DFT results

* ZrHgS2 (R-3m), (11-20) surface, 7.2 Å film: PBEsol E_vac − E_VBM 4.73 eV
* Hf4PtSe6Te4 (P3m1): r²SCAN+D3(BJ) formation energy from the elements -1.14 eV per atom
* CdHfTiO5 (Cmc2_1): MACE-MPA-0 (machine-learned potential) Debye temperature from elastic wave velocities 387.1 K
* Al2GeS (I-42d), (110) facet, film thickness 7.9 Å: PBEsol E_vac − E_VBM 5.00 eV
* Ta3VSe10 (Pm): LDA (remark: doubtful: it includes the strain energy of another functional's geometry) excess enthalpy over a mechanical mixture of Pmmn V2Se5 and Pmmn Ta2Se5 2.723 meV atom⁻¹
* B4PAs2Sb (R3m): r2SCAN cell length a 3.426 Å, unit-cell edge length c 33.65 Å, crystal density 5.037 g/cm3, average nearest-neighbor distance ⟨dNN⟩ 2.052 Å, shortest interatomic distance 1.930 Å
* ordered In0.75Al0.25Sb (P3m1), (11-20) facet, film thickness 11.3 Å: PBEsol E_vac − E_VBM 4.77 eV
* Ti3B4 (C2/m), substitutional indium impurity at the titanium site (7-fold site), substituted fraction x = 1/15: r2SCAN substitutional energy 3.69 eV